crystal  symmetry  method  result
TlHP2O6  P-1, no. 2  r2SCAN meta-GGA  electron occupation of the 3p subshell per phosphorus atom 1.2; band center ε_3p − E_VBM of occupied P states -6.22 eV; electron occupation of the 2p subshell per oxygen atom 5.0; band center ε_2p − E_VBM of occupied O states -3.46 eV
GdTaO4  P2/c  r2SCAN meta-GGA  electron occupation of the 2p subshell per oxygen atom 4.9; band center ε_2p − E_VBM of occupied O states -2.12 eV
Al8FeY2  P4/mmm, no. 123  r2SCAN meta-GGA  electron occupation of the 4d subshell per yttrium atom 2.7; occupied Y 4d band centre relative to E_F -2.48 eV; electron occupation of the 3d subshell per iron atom 7.0; occupied Fe 3d band centre relative to E_F -2.01 eV; electron occupation of the 3p subshell per aluminum atom 2.1; occupied Al 3p band centre relative to E_F -3.24 eV
GaNi6Ca12  Im-3, no. 204  r2SCAN meta-GGA  electron occupation of the 3d subshell per nickel atom 9.1; occupied Ni 3d band centre relative to E_F -1.52 eV; electron occupation of the 4s subshell per gallium atom 1.7; occupied Ga 4s band centre relative to E_F -5.53 eV; electron occupation of the 4p subshell per gallium atom 3.4; occupied Ga 4p band centre relative to E_F -1.01 eV
Sn3Co2La3  C2/m, no. 12  r2SCAN meta-GGA  electron occupation of the 5s subshell per tin atom 1.4; occupied Sn 5s band centre relative to E_F -7.62 eV; electron occupation of the 5p subshell per tin atom 2.8; occupied Sn 5p band centre relative to E_F -2.48 eV
DyHoO2Te  P21/m  r2SCAN meta-GGA  electron occupation of the 5d subshell per dysprosium atom 1.4; band center ε_5d − E_VBM of occupied Dy states -4.13 eV; electron occupation of the 5d subshell per holmium atom 1.4; band center ε_5d − E_VBM of occupied Ho states -4.08 eV; electron occupation of the 2p subshell per oxygen atom 4.9; band center ε_2p − E_VBM of occupied O states -4.20 eV
Mn3O2F4  P21/c, no. 14  r2SCAN+U  electron occupation of the 3d subshell per manganese atom 4.9; occupied Mn 3d band centre relative to E_F -4.00 eV; electron occupation of the 2p subshell per oxygen atom 5.1; occupied O 2p band centre relative to E_F -3.86 eV; electron occupation of the 2p subshell per fluorine atom 5.7; occupied F 2p band centre relative to E_F -5.80 eV
AuCo2Ti3  P4/mmm, no. 123  r2SCAN meta-GGA  electron occupation of the 3d subshell per titanium atom 2.9; occupied Ti 3d band centre relative to E_F -1.99 eV; electron occupation of the 3d subshell per cobalt atom 7.8; occupied Co 3d band centre relative to E_F -2.52 eV; electron occupation of the 5d subshell per gold atom 9.6; occupied Au 5d band centre relative to E_F -5.31 eV
Ga3NiLa3  C2/m, no. 12  r2SCAN meta-GGA  electron occupation of the 5d subshell per lanthanum atom 2.1; occupied La 5d band centre relative to E_F -1.69 eV; electron occupation of the 4f subshell per lanthanum atom 0.1; occupied La 4f band centre relative to E_F -1.10 eV; electron occupation of the 3d subshell per nickel atom 8.8; occupied Ni 3d band centre relative to E_F -1.75 eV
Hf4NiS8  C2/m, no. 12  r2SCAN meta-GGA  electron occupation of the 3d subshell per nickel atom 8.8; occupied Ni 3d band centre relative to E_F -1.87 eV; electron occupation of the 5d subshell per hafnium atom 2.7; electron occupation of the 3p subshell per sulfur atom 4.6; occupied S 3p band centre relative to E_F -4.27 eV
BaLu2CoO5  Pnma  r2SCAN+U  electron occupation of the 3d subshell per cobalt atom 7.2; band center ε_3d − E_VBM of occupied Co states -2.97 eV; electron occupation of the 2p subshell per oxygen atom 5.1; band center ε_2p − E_VBM of occupied O states -2.65 eV
Sc5Ge2Bi  I4/mcm  r2SCAN meta-GGA  electron occupation of the 3d subshell per scandium atom 1.9; occupied Sc 3d band centre relative to E_F -1.64 eV; electron occupation of the 4s subshell per germanium atom 1.4; occupied Ge 4s band centre relative to E_F -8.77 eV; electron occupation of the 4p subshell per germanium atom 3.4; occupied Ge 4p band centre relative to E_F -2.57 eV
osmium heptafluoride  P-1, no. 2  r2SCAN+rVV10  electron occupation of the 5d subshell per osmium atom 4.5; band center ε_5d − E_VBM of occupied Os states -6.83 eV; electron occupation of the 2p subshell per fluorine atom 5.3; band center ε_2p − E_VBM of occupied F states -3.84 eV
HoPS  Pnma, no. 62  r2SCAN meta-GGA  electron occupation of the 5d subshell per holmium atom 2.0; electron occupation of the 3p subshell per phosphorus atom 3.5; electron occupation of the 3p subshell per sulfur atom 4.7; band center ε_3p − E_VBM of occupied S states -2.90 eV
NpAsSe  P21/m, no. 11  r2SCAN meta-GGA  electron occupation of the 6d subshell per neptunium atom 2.1; electron occupation of the 5f subshell per neptunium atom 4.2; occupied Np 5f band centre relative to E_F -0.80 eV; electron occupation of the 4s subshell per arsenic atom 1.6; occupied As 4s band centre relative to E_F -10.89 eV; electron occupation of the 4p subshell per arsenic atom 3.3
Cu2ZnSnSe4  I-42m  r2SCAN meta-GGA  electron occupation of the 3d subshell per copper atom 9.8; occupied Cu 3d band centre relative to E_F -1.97 eV; electron occupation of the 3d subshell per zinc atom 10; occupied Zn 3d band centre relative to E_F -7.46 eV; electron occupation of the 5s subshell per tin atom 1.3; occupied Sn 5s band centre relative to E_F -8.63 eV
Bi2YNa3Te6  C2/m, no. 12  r2SCAN+rVV10  electron occupation of the 4d subshell per yttrium atom 1.8; electron occupation of the 6s subshell per bismuth atom 2.0; band center ε_6s − E_VBM of occupied Bi states -10.34 eV; electron occupation of the 6p subshell per bismuth atom 2.5; electron occupation of the 5s subshell per tellurium atom 1.8; band center ε_5s − E_VBM of occupied Te states -10.12 eV
Zn3Pt2La  C2/m, no. 12  r2SCAN meta-GGA  electron occupation of the 5d subshell per lanthanum atom 2.2; occupied La 5d band centre relative to E_F -2.68 eV; electron occupation of the 4f subshell per lanthanum atom 0.2; occupied La 4f band centre relative to E_F -2.14 eV; electron occupation of the 5d subshell per platinum atom 9.2; occupied Pt 5d band centre relative to E_F -3.42 eV
Sc2Au4ZnAl  R-3m  r2SCAN meta-GGA  electron occupation of the 3p subshell per aluminum atom 2.7; occupied Al 3p band centre relative to E_F -3.76 eV
Np2La2O9  P-1, no. 2  r2SCAN+U  electron occupation of the 5f subshell per neptunium atom 3.6; band center ε_5f − E_VBM of occupied Np states -1.34 eV; electron occupation of the 2p subshell per oxygen atom 4.5; band center ε_2p − E_VBM of occupied O states -2.07 eV
Bi2PtPd5  Pbam, no. 55  r2SCAN meta-GGA  electron occupation of the 4d subshell per palladium atom 9.3; occupied Pd 4d band centre relative to E_F -2.95 eV; electron occupation of the 5d subshell per platinum atom 9.1; occupied Pt 5d band centre relative to E_F -3.16 eV; electron occupation of the 6s subshell per bismuth atom 1.7; occupied Bi 6s band centre relative to E_F -11.58 eV
K4PaNb3O12  Im-3m  r2SCAN meta-GGA  electron occupation of the 3p subshell per potassium atom 6.0; band center ε_3p − E_VBM of occupied K states -11.42 eV; electron occupation of the 6d subshell per protactinium atom 1.6; band center ε_6d − E_VBM of occupied Pa states -3.39 eV; electron occupation of the 5f subshell per protactinium atom 1.5; band center ε_5f − E_VBM of occupied Pa states -2.11 eV
TlNa3K2Br6  C2/m, no. 12  r2SCAN+rVV10  electron occupation of the 3p subshell per potassium atom 6.0; band center ε_3p − E_VBM of occupied K states -12.41 eV; electron occupation of the 6s subshell per thallium atom 1.9; band center ε_6s − E_VBM of occupied Tl states -3.47 eV; electron occupation of the 6p subshell per thallium atom 0.9; electron occupation of the 4p subshell per bromine atom 5.7
ZnCdSrO3  P21/m, no. 11  r2SCAN meta-GGA  electron occupation of the 4d subshell per cadmium atom 9.9; band center ε_4d − E_VBM of occupied Cd states -6.95 eV; electron occupation of the 3d subshell per zinc atom 9.9; band center ε_3d − E_VBM of occupied Zn states -4.98 eV; electron occupation of the 2p subshell per oxygen atom 5.3; band center ε_2p − E_VBM of occupied O states -2.00 eV